With r2SCAN, we obtain for Na₂AgSb (space group Cmcm, orthorhombic) a shear modulus of 16 GPa and a Young's modulus of 40 GPa.
Calculations on BaSrHfSnO₆ (space group F4̄3m, cubic) with r²SCAN+rVV10 yield a shear modulus of 105 GPa and a Young's modulus of 263 GPa.
Calculations on CuInSiS₄ (space group I4̄, tetragonal) with r²SCAN+rVV10 yield a shear modulus of 24 GPa and a Young's modulus of 61 GPa.
With r²SCAN+rVV10, we obtain for AcAs (space group Fm3̄m, cubic) a shear modulus of 42 GPa and a Young's modulus of 104 GPa.
With r2SCAN, we obtain for brownmillerite Sr₂ScGaO₅ a shear modulus of 63 GPa and a Young's modulus of 162 GPa.
Calculations on Pd4AuCd (space group C2/m) with r2SCAN yield a shear modulus of 48 GPa and a Young's modulus of 131 GPa.
With r²SCAN+U, we obtain for Ca2Ge3O8 (space group C2/m) a shear modulus of 64 GPa and a Young's modulus of 168 GPa.
Calculations on HfIn₄C₄ (space group P3̄m1, trigonal) with r2SCAN yield a shear modulus of 68 GPa and a Young's modulus of 171 GPa.